Calculated properties

crystal	symmetry	case	method	result
Hg3SeS2	Cc, no. 9	-	r2SCAN+rVV10	volume 26.7 Å3/atom
PbK2Si3O9	P63/m, no. 176	v_O×	r2SCAN	M_tot(with vacancy) − M_tot(pristine) 0.00 μB